Simulation summary

Formula  Space group  Case  Functional  Remark  Result
β-Ga2O3  C2/m  N on O's site next to a vacancy of Ga, charge +3, at a 4-fold site of Ga and a 3-fold site of O, C1 but nearly Cs symmetry, local vibrational mode: the 3rd highest of 3, mostly of atoms other than the defect's N  r²SCAN  the defect's name may not fit its relaxed structure  fraction of the mode's kinetic energy on an O atom 1.34 Å from the defect's N (largest fraction among 3 such atoms) 0.31; fractional contribution to the mode's kinetic energy from the 2nd largest contributor of 3 oxygen atoms 1.34 Å from the defect's nitrogen 0.30; KE(O)/KE(mode) for O at 1.34 Å from defect N (3rd highest ratio of 3 such atoms) 0.30; mode kinetic energy fraction on the defect N 0.08
diamond cubic silicon  No. 227  N at an interstitial site adjacent to C at an interstitial site, charge 0, Cs symmetry, local vibrational mode: the 4th highest of 6, shared by the defect's N and C  r²SCAN  -  mode kinetic energy fraction on the defect N 0.38; mode kinetic energy fraction on the defect C 0.34; kinetic energy distribution (KED) fraction for one silicon atom 1.74 Å from the defect's nitrogen 0.14; kinetic energy distribution (KED) fraction for one silicon atom 1.77 Å from the defect's nitrogen 0.12; angle between ⟨100⟩ and the displacement of the defect N atom 24 degrees